DFT results

[r²SCAN+D3(BJ)] Mo2VReS8 [Imm2]: E_f = -1.0 eV per atom
[DFT (r2SCAN)] Cd5Se4Te [R3m]: E_f = -0.7 eV per atom
[PET-OMat-S (machine-learned potential)] B3NP2 [P3m1]: E_f = -0.3 eV per atom
[DFT-PBEsol] Fe6AlGe [P4/mmm]: E_f = -0.2 eV per atom
[DFT-PBE] Hf9Fe6CoIn14 [Fm-3m]: E_f = -0.2 eV per atom
[DFT (LDA)] InGa5AsSb5 [P3m1] (remark: doubtful: it includes the strain energy of another functional's geometry): E_f = -0.1 eV per atom
[DFT (r2SCAN)] Li2CdSiS4 [I-42m]: E_f = -1.1 eV per atom
[AM05] CaLa3Te4 [Cmmm] (remark: doubtful: it includes the strain energy of another functional's geometry): E_f = -1.6 eV per atom
[DFT (r2SCAN)] TlSe-type InGaSe2: E_f = -0.6 eV per atom
[DFT-PBEsol] RuIrCo4 [C2/m]: E_f = 0.5 eV per atom
[hybrid DFT (HSE06)] Al3NiRh [P3m1]: E_f = -0.8 eV per atom
[r²SCAN+rVV10] NbPtSTe3 [P3m1]: E_f = -0.6 eV per atom